Computed values

With r²SCAN, we obtain for BaPd2Cu3 (space group P6/mmm) a magnetic moment per atom of 0.0 μ_B/atom.
With r²SCAN, we obtain for Ba2Hg2O3I2 (space group P-1, #2) a mean atomic volume of 28 Å^3/atom.
With r²SCAN, we obtain for Gd4PdSb4 (space group R3m, #160) (remark: the magnetic order is undecided) a highest magnetic moment on any atom of 7.08 Bohr magnetons, a saturation magnetisation μ_0M_s of 0.00 T, an abs((N_↑ − N_↓)/(N_↑ + N_↓)) at EF of 0.0 % and a lowest energy among non-FM spin configurations, referenced to FM of -7 meV per magnetic atom.
Calculations on Na2HgGeSe4 (space group I-4) with r²SCAN yield a magnetic moment per atom of 0.0 μ_B/atom.